Calculated properties

Formula & Space group & System & Functional & Remark & Result \\
\hline
Pt1 Si2 & Fm$\bar{3}$m, cubic & - & MACE-MPA-0 (machine-learned potential) & - & bulk modulus 144 GPa \\
InS & R-3m & sheet, 1 layer & r²SCAN+D3(BJ)-ATM+SOC & - & ionization potential 6.61 eV \\
ScCr2AlS6 & R3 & - & DFT-r2SCAN & - & largest spin moment on one atom 2.907 μB \\
LaVO4 & I41/a & (001) surface, 11.9 Å film & r²SCAN+SOC & doubtful: it includes the strain energy of another functional's geometry & surface energy 0.73 J/m² \\
Co1 Rh1 Si2 Sr1(100) & I$\bar{4}$m2, tetragonal & 6.0 Å slab & DFT-r2SCAN & doubtful & work function 3.65 eV \\
Mn3FeCo10 & Pm & - & MEAM (force field) & - & bulk modulus 182 GPa \\
SrMgCu2Zn2 & P-3m1 & (11-20) surface, 6.4 Å film & DFT-r2SCAN & doubtful & density of states within about 0.2 eV of the Fermi level 0.644 states/eV per atom \\
ordered Cd$_{0.6}$Hg$_{0.4}$Se & Imm2, orthorhombic & - & DFT-r2SCAN & - & lattice constant a 4.358 Å; lattice constant b 21.76 Å; lattice constant c 6.141 Å \\
B2 FeSi & - & Ni replacing Fe, on 1 of 16 sublattice sites & r²SCAN+rVV10 & - & spin polarisation near the Fermi level 20.92 %; net spin moment of the cell 2.149 μB; largest spin moment on one atom 0.480 μB \\
ordered Hf$_{0.75}$Zr$_{0.25}$P & P3m1, trigonal & neutral vacancy on the P sublattice (site 2 of 4), 32-atom simulation cell, with respect to the elemental phases & DFT-PBEsol & - & formation energy 4.00 eV \\
Ag2 Au1 In1 & P4/mmm, tetragonal & Pb replacing In, on 1 of 8 sublattice sites & DFT-r2SCAN & - & lattice constant a 4.154 Å; lattice constant c 4.311 Å; mean distance from the doped site to its 12 nearest neighbours 3.034 Å; change in volume per atom 1.307 % \\
PtNi4CuAl4 & Amm2 & (010) surface, 5.7 Å film & DFT-r2SCAN & - & surface energy 1.98 J/m² \\
Nb1 Rh1 Ta1 Ti1 & P4mm, tetragonal & - & DFT-HSE06 & doubtful: it includes the strain energy of another functional's geometry & formation energy -0.44 eV per atom \\
Cl16 Cs6 Ir3 Na3 O2 & P1, triclinic & two dopants in close proximity & DFT (LDA) & doubtful & theoretical widest gap near the Fermi level 0.662 eV \\